HSE06 ΔSCF on r2SCAN+rVV10 geometries run on amorphous SiO2 with 4.1 OH per nm², C atom (bonded to 2 H, O and C; one of 4 alike) of intact adsorbed Hf(OEt)4, coverage 0.34 per nm² (remark: not checked against measurements; one small patch, and a learned potential made the glass; the surface is metastable, as it has a lower form; at best metastable, as a reacted form is lower) finished: core-level C 1s binding-energy shift (relative to C bonded to 2 H, O and C in gaseous Hf(OEt)4) = -0.01 eV